Calculated properties

When a Sn–Zn defect pair (Sn_{Si}–Zn_{Si}) in c-Si (net spin 0 μB at charge 0 and 1 μB at charge -1) is calculated with HISS (remark: from an extrapolated curve; such barriers missed their lab check, and real ones can be far lower), the classical capture barrier from the configuration-coordinate curves (electron capture at charge 0) is 0.90 eV.
When wurtzite-structure ZnO containing 8.33 at.% lithium and 8.33 at.% boron relative to total cations (stress-free, one quasi-random Zn40Li4B4O48 cell, uniform polarization reversal through the layered hexagonal structure) is calculated with DFT-PBEsol (remark: not checked against measurements), the switching barrier is 159.8 meV per formula unit, the energy of the reversed state relative to the start, with the dopants left in place is -1.5 meV per formula unit and the spontaneous polarization (half the charge switched along c) is 89.4 μC/cm².
We ran DFT-r2SCAN on a vacancy on O's site in monoclinic ZrO2 [P21/c] (threefold O site, neutral) (remark: a lower structure may have been missed; this charge state may not be the stable one) and found that its distance from the vacant site to Zr (the nearest Zr) is 2.01 Å, its distance from the vacant site to Zr (the 2nd nearest Zr) is 2.06 Å, its distance from the vacant site to Zr (the 3rd nearest Zr) is 2.18 Å, its distance from the vacant site to O (the nearest O) is 2.48 Å and its distance from the vacant site to O (the 2nd nearest O) is 2.54 Å.
We ran DFT-HSE06 on the complex formed by a vanadium substitutional on Si and F in an interstitial position in 4H-SiC (4H polytype, charge -2, spin 1, on the hexagonal site of Si, about Cs symmetry, nucleus: Si with 4 C at 1.84 to 1.89 Å, 3.08 Å from the atom with the most spin, mean of 3 alike) (remark: the isotropic part lacks core polarization) and found that its principal ²⁹Si hyperfine value (smallest in size) is -13.9 MHz, its principal ²⁹Si hyperfine value (middle in size) is -14.0 MHz and its principal ²⁹Si hyperfine value (largest in size) is -16.5 MHz.